DFT results

Ti2PbCBi2 (P63/mmc) by DFT (r2SCAN) => atomic volume 21.4 A^3/atom